Simulation summary

We ran PBEsol on Ge₆Se₅Te [C2/m] (under 2 GPa pressure) and found that its atomic volume is 21.5 Å³/atom.

We ran r2SCAN-L on InNbS3 [P21/m] (-0.5% biaxial strain in the (100) plane) and found that its calculated band gap is 0.00 eV.

We ran PET-OMat-S (machine-learned potential) on Sc₆Bi₂SbTe₃ [C2/m] and found that its bulk elastic modulus is 58 GPa.

We ran optB88-vdW on C₁₂H₁₂Br₂Cl₂AuN₂ [P1̄] (under uniaxial strain of +2.4% in the [100] direction) and found that its near-Fermi-level density of states (DOS, window half-width ≈ 0.4 eV) is 0.091 states/eV per atom.

When Sr2Ir [Fm-3m] is calculated with r2SCAN, the heat of formation is -0.12 eV atom⁻¹.

We ran r2SCAN on potassium gold copper selenide (K₂AuCuSe₂) [C2/m] ((010) biaxial strain, ε = +1.5%) and found that its atomic volume is 31.8 Å³/atom.

We ran PBEsol on IrSn [P21/c] and found that its heat of formation is -0.08 eV atom⁻¹.

We ran PBEsol+DMFT on intermetallic Ni₂Cu₃Pt₃Al₂ [Pm] and found that its largest local d moment surviving at long times in the paramagnet is 0.441 μ_B, its instantaneous d-shell moment (maximum over sites) is 1.044 μ_B and its quasiparticle mass enhancement factor m*/m_b is 1.802.

When intermetallic FePt₂Ni [P4/mmm] (under uniaxial strain of +0.5% in the [100] direction) is calculated with PBEsol, the net magnetic moment μ is 1.17 μ_B/atom.

When intermetallic Co₂Pt₃Ni₂ [I4mm] (under uniaxial strain of +1.2% in the [110] direction) is calculated with HSE06, the near-Fermi-level density of states (DOS, window half-width ≈ 0.2 eV) is 0.370 states/eV per atom, the spin polarization ratio near the Fermi energy is -31.19 %, the maximum local spin moment is 2.461 μ_B, the strain energy is -7.715 meV/atom and the uniaxial normal stress (compression negative) is 0.104 GPa.

We ran WC on K₂PbCl₄ (potassium tetrachloroplumbate(II)) [C2/m] and found that its heat of formation is -1.78 eV atom⁻¹.

We ran rev-vdW-DF2 on Ti₂AsPSe₈ [C2/m] and found that its atomic volume is 22.2 Å³/atom.